{"formula": "LaNa6Sb3", "sg": "R-3m, no. 166", "case": "temperature: 900, bands: hse06, carriers: electrons, doping: 19", "xc": "AMSET without the carriers' screening of phonons (r²SCAN's bands fitted to HSE06's, with spin-orbit coupling)", "Seebeck coefficient calculated with AMSET at 900 K and an electron concentration of 10¹⁹ cm⁻³ [uV/K]": -494, "maximum n-type power factor at 900 K (AMSET) [μW/(cm K²)]": 14.0, "n-type PF_max at 900 K (AMSET, best axis) [μW/(cm K²)]": 20.3, "n-type power factor anisotropy at 900 K (AMSET, best-axis peak over worst-axis value at the same doping)": 12.0, "peak n-type ZT at 900 K with an assumed lattice thermal conductivity": 0.86}